Computed values

r²SCAN run on interstitial O in amorphous InGaZnO4 of low density (4.75 g/cm³), at a site where it rests at charge 0 as a peroxide ion, with O bonded to Zn at 1.92 Å, In at 2.20 Å, and O bonded to In at 2.14 Å, In at 2.31 Å, Fermi level at the conduction band minimum, against ½O2 (remark: a learned potential made the glass; not checked against measurements, and a related check on crystals missed; one site in one model; includes a lasting rearrangement of the glass) finished: formation energy of the defect in the 0 charge state = 0.57 eV